Within PBEsol, the (100) surface of MoSi2-type Hf2Cu (I4/mmm) (6.3 Å film) is found to have a surface energy of 2.27 J/m^2. Substitutional germanium on the antimony site (next to 1 B and 3 Ga) in rhombohedral GaBSb$_{2}$ (R3m, #160) (7.14% Ge substitution) was studied in r2SCAN, where its unit-cell parameter a equals 3.973 angstrom, its c-axis lattice parameter equals 20.03 angstrom, its average distance from the dopant site to its 4 nearest neighbors equals 2.305 angstrom and its per-atom volume change ΔV/V$_{0}$ equals -2.384 %. fluorite-type cobalt disilicide was studied in r2SCAN, where its density of states within about 0.2 eV of the Fermi energy equals 0.320 states/eV per atom and its mean carrier speed at the Fermi energy equals 7.922 10⁵ m/s. A neutral vacancy on the oxygen sublattice (4-fold site) in M'-yttrium tantalate (supercell size: 24 atoms) was studied in PBEsol (remark: doubtful: the result may have an error that comes from the set-up or the analysis), where its average outward displacement of the defect's nearest neighbors equals -0.034 angstrom. Within PBEsol, a (100) slab of CoLaSi (ca. 8 Å thick, in the ordered crystal's own setting, outermost Si sites occupied by As) is found to have an electron work function of 2.83 eV. Within LDA+U, the neutral bromine self-interstitial in rhombohedral chromium tribromide (R$\bar{3}$, #148) (supercell size: 32 atoms) is found to have a total spin magnetic moment of the cell of 23 Bohr magnetons and a largest local magnetic moment (spin contribution) of 3.005 Bohr magnetons. tetragonal Li$_{3}$Cl$_{2}$I(100) surface (I4/mmm, #139) (9.7 Å thick) was studied in WC (remark: doubtful: it includes the strain energy of another functional's geometry), where its surface energy equals 0.20 J/m^2. Within PBE, Sc3Al2GaN6 (C2/m) is found to have a mean nearest-neighbour (NN) distance of gallium for a coordination number of 6 of 2.160 angstrom and a mean nearest-neighbour (NN) distance of aluminum for a coordination number of 6 of 2.108 angstrom. Within rigid-ion Morse (force field), the (010) surface of Mg3Zn2O5 (Immm) (8.6 Å film) is found to have a surface energy of 1.07 J/m^2. Within PBEsol, Bi2Te3-type indium(III) telluride(11$\bar{2}$0) surface (4.3 Å thick) is found to have a surface energy of 0.25 J/m^2. Within LDA, titanium dioxide-B(001) surface (6.3 Å thick) is found to have a surface energy of 0.84 J/m^2. As measured, TiO2 (rutile, P42/mnm) has a mean surface energy of 2.2 J/m² (anhydrous surface). Within RPBE, trigonal SiGe(11$\bar{2}$0) surface (P3m1, #156) (slab thickness 7.9 Å, H-passivated) is found to have a valence band maximum below the vacuum level of 4.55 eV. A neutral Si-on-Ge antisite (site 4 of 7) in SnGe7Si4 (P3m1) (48-atom cell, from the pure elements) was studied in r2SCAN (remark: doubtful: it includes the strain energy of another functional's geometry), where its E$_{form}$ equals 0.02 eV. monoclinic calcium triphosphide (C2/m, #12) was studied in PBEsol, where its cell volume per atom equals 19.2 Å3/atom. Within LDA, orthorhombic HZO(100) surface (Pmmn, #59) (7.1 Å thick) is found to have a surface energy of 1.41 J/m^2. Within PBE, Li2TaNbO6 (R-3) is found to have a density ρ of 5.875 g/cm^3, a mean NN distance of 1.998 angstrom, a unit-cell parameter a of 5.208 angstrom, a c-axis lattice parameter of 13.85 angstrom, a mean nearest-neighbour (NN) distance of niobium for a coordination number of 6 of 1.996 angstrom and a mean nearest-neighbour (NN) distance of tantalum for a coordination number of 6 of 1.999 angstrom.